First-principles data

Formula & Case & Functional & Remark & Result \\
\hline
wurtzite GaN & N-on-Ga antisite (N_Ga), charge -2, spin 1, about C1 symmetry, nucleus: Ga with 4 N at 1.84 to 2.01 Å, 2.79 Å from the atom with the most spin & r2SCAN on HSE06 geometries & the state is in doubt; the ground state is unsure & ⁶⁹Ga quadrupole coupling constant -33.1 MHz; net spin within the atom's Voronoi cell 0.002 electrons \\
β-Ga₂O₃ & Be substitutional on Ga adjacent to a Cl substitutional on O (Be_Ga–Cl_O), charge +1, spin 1/2, on the Ga site with 4 O at a mean 1.84 Å and the O site with 3 Ga at a mean 1.91 Å, about C1 symmetry, nucleus: Ga with 6 O at 1.91 to 2.10 Å, 2.1 Å from the atom with the most spin & r2SCAN on HSE06 geometries & the sign means little, as η is near 1 & ⁶⁹Ga quadrupole coupling constant 12.4 MHz \\